Calculated properties

YTlOSe in Pmm2, under biaxial strain of +1.6% in the (010) plane; PBEsol; calculated VBM–CBM gap: 0.47 eV
GePbC$_2$ in P$\bar{6}$m2; r²SCAN (remark: doubtful: it includes the strain energy of another functional's geometry); E$_{form}$: 1.66 eV atom⁻¹
Si$_2$CN in R$\bar{3}$m; LDA; DOS within ~0.2 eV of E$_F$: 0.154 states/eV per atom; Fermi-surface average of v$_F$: 11.00 10⁵ m/s
MnPdF$_4$ in Cmmm; MACE-MPA-0 (machine-learned potential); bulk modulus: 87 GPa